{"formula": "MgZnAlO2(BO3)", "sg": "No. 55", "case": "(201) surface plane", "xc": "DFT (PBEsol)", "γ_surf [J m-2]": 1.05}
{"formula": "Li2Mo2O7", "sg": "No. 2", "case": "(001) surface plane", "xc": "r²SCAN+U+rVV10", "γ_surf [J m-2]": 0.49}
{"formula": "Zn2BeS3", "sg": "No. 36", "case": "(110) surface plane", "xc": "r²SCAN+rVV10", "γ_surf [J m-2]": 0.67}
{"formula": "CoNi", "sg": "No. 166", "case": "(01-18) surface plane", "xc": "r2SCAN meta-GGA", "γ_surf [J m-2]": 2.44}
{"formula": "Cs3C14", "sg": "No. 164", "case": "(0001) surface plane, different surface termination", "xc": "r²SCAN+rVV10", "γ_surf [J m-2]": 0.38}
{"formula": "ScVCo2Bi2", "sg": "I-42d", "case": "(103) surface, no spin", "xc": "r2SCAN meta-GGA", "γ_surf [J m-2]": 1.50}
{"formula": "K3SbO3", "sg": "No. 198", "case": "(100) surface plane", "xc": "r²SCAN+rVV10", "γ_surf [J m-2]": 0.50}
{"formula": "Cs2Cu6S5", "sg": "No. 139", "case": "(001) surface plane", "xc": "r2SCAN meta-GGA", "γ_surf [J m-2]": 0.33}
{"formula": "PtSn2Se2", "sg": "No. 29", "case": "(010) surface plane", "xc": "r²SCAN+rVV10", "γ_surf [J m-2]": 0.17}
{"formula": "Ba4Zn4Ge19", "sg": "R3c", "case": "(10-11) surface", "xc": "r2SCAN meta-GGA", "γ_surf [J m-2]": 0.72}
{"formula": "ZrBeSi", "sg": "P63/mmc", "case": "(20-23) surface", "xc": "r2SCAN meta-GGA", "γ_surf [J m-2]": 2.22}
{"formula": "Cs2SnGeBr6", "sg": "No. 146", "case": "(01-15) surface plane", "xc": "r²SCAN+rVV10", "γ_surf [J m-2]": 0.19}
{"formula": "NbMnCo2", "sg": "No. 44", "case": "(110) surface plane", "xc": "r2SCAN meta-GGA", "γ_surf [J m-2]": 2.53}
{"formula": "La5Th3Ge6", "sg": "No. 1", "case": "(-111) surface plane", "xc": "r2SCAN meta-GGA", "γ_surf [J m-2]": 1.04}
{"formula": "TaVO5", "sg": "No. 14", "case": "(11-2) surface plane", "xc": "r²SCAN+U+rVV10", "remark": "perhaps lowered by a distortion", "γ_surf [J m-2]": 0.79}
{"formula": "CdIn2Se2S2", "sg": "No. 216", "case": "(310) surface plane", "xc": "r2SCAN meta-GGA", "γ_surf [J m-2]": 0.49}
{"formula": "BaAl4", "sg": "I4/mmm", "case": "(110) surface", "xc": "r2SCAN meta-GGA", "γ_surf [J m-2]": 0.93}
{"formula": "Mg15BeO16", "sg": "No. 160", "case": "(11-20) surface plane", "xc": "r2SCAN meta-GGA", "γ_surf [J m-2]": 1.72}
{"formula": "Ti6NbV7S26", "sg": "No. 147", "case": "(02-21) surface plane", "xc": "r2SCAN meta-GGA", "γ_surf [J m-2]": 0.41}
{"formula": "YMgCu4", "sg": "F-43m", "case": "(331) surface", "xc": "r2SCAN meta-GGA", "γ_surf [J m-2]": 1.50}
{"formula": "La2IrO6", "sg": "P21/c", "case": "(100) surface", "xc": "r2SCAN meta-GGA", "γ_surf [J m-2]": 0.69}
{"formula": "TiTe3", "sg": "P21/m", "case": "(10-2) surface", "xc": "vdW-DF-cx", "γ_surf [J m-2]": 0.33}
{"formula": "NaSc2HfTaN5", "sg": "Cm", "case": "(001) surface", "xc": "r2SCAN meta-GGA", "γ_surf [J m-2]": 1.51}
{"formula": "chalcopyrite ZnGeP2", "sg": "I-42d", "case": "(116) surface", "xc": "r2SCAN meta-GGA", "γ_surf [J m-2]": 0.97}